tetragonal BiGa2S4 (space group P4/nnc, no. 126), As substitutional on S, under the most favorable growth conditions for the defect | r2SCAN with HSE06 band edges | formation energy with Fermi level in mid gap: 0.65 eV
rhombohedral CdGa4As4Se (space group R3m, no. 160), H at an interstitial site, under the most favorable growth conditions for the defect | r2SCAN with HSE06 band edges | formation energy with Fermi level at valence band top (charge +1): 1.12 eV | formation energy with Fermi level at valence band top (charge -1): 2.84 eV